| formula | space group | functional | DD-r²SCANH E_g(min. direct) − E_g(fundamental) [eV] |
|---|---|---|---|
| Zr2O3(TeO3) | No. 4 | DD-r2SCANH with spin-orbit coupling | 0.17 |
| AgHgZnGaSe4 | I-4 | DD-r2SCANH with spin-orbit coupling | 0.00 |
| cadmium thiogallate (CdGa2S4) | - | DD-r2SCANH with spin-orbit coupling | 0.00 |
| Ca2Hf3O8 | No. 12 | DD-r2SCANH with spin-orbit coupling | 0.14 |
| CuPN2 | I-42d | DD-r2SCANH with spin-orbit coupling | 0.29 |
| Ti3Te2O12 | No. 149 | DD-r2SCANH with spin-orbit coupling | 0.02 |
| Ti7Sn3O20 | Cmmm | DD-r2SCANH with spin-orbit coupling | 0.00 |
| MgBeSe2 | No. 122 | DD-r2SCANH with spin-orbit coupling | 0.00 |
| RaPb2TeSe2 | Cmcm | DD-r2SCANH with spin-orbit coupling | 0.45 |
| Hg3Ga2S6 | C2 | DD-r2SCANH with spin-orbit coupling | 0.00 |
| AgCu2VTe4 | No. 111 | DD-r2SCANH with spin-orbit coupling | 0.25 |
| K2NaInSb2 | No. 72 | DD-r2SCANH with spin-orbit coupling | 0.03 |
| MgSc4Al6O16 | No. 13 | DD-r2SCANH | 0.13 |
| ZnInAl4As5Te | Pmc21 | DD-r2SCANH with spin-orbit coupling | 0.00 |
| BaHfSe3 | No. 62 | DD-r2SCANH with spin-orbit coupling | 0.00 |
| ordered CdIn0.5Ga0.5GeN3 | No. 33 | DD-r2SCANH with spin-orbit coupling | 0.00 |
| Si3C3H4 | C2221 | DD-r2SCANH | 0.00 |
| Ba2TiPoO6 | No. 225 | DD-r2SCANH with spin-orbit coupling | 0.00 |
| Hf4Zr16O37S | No. 1 | DD-r2SCANH with spin-orbit coupling | 0.03 |
| BaAu2GeS4 | No. 23 | DD-r2SCANH with spin-orbit coupling | 0.20 |
| LiSr2AlAs2Se | No. 10 | DD-r2SCANH with spin-orbit coupling | 0.00 |
| ordered Li4Ba1.5Ca1.5Si2N6 | No. 12 | DD-r2SCANH with spin-orbit coupling | 0.02 |
| SrAs2O6 | No. 162 | DD-r2SCANH with spin-orbit coupling | 0.25 |
| CsNbSe2 | No. 194 | DD-r2SCANH with spin-orbit coupling | 0.41 |